- Sm$_6$Ge$_3$Se$_{14}$ in P3, No. 143, (10$\bar{1}$0) slab: r2SCAN+rVV10 (remark: 4f levels left out) semilocal electron affinity χ = E$_{vac}$ − E$_C$ 3.63 eV, IE (semilocal DFT) 4.92 eV